Within SevenNet-l3i5 (machine-learned potential), TiNbMoZn [P4mm] is found to have a volume of 16.3 Å³ per atom. L21 CrRu2Sn was studied in DFT-r2SCAN (remark: not the ground state), where its volume equals 14.8 Å³ per atom. BaAlSiF [#129] was studied in PET-MAD-S 1.6 (machine-learned potential), where its volume equals 21.8 Å³ per atom. Cs5AuP2 [#166] was studied in DFT-HSE06, where its volume equals 38.6 Å³ per atom.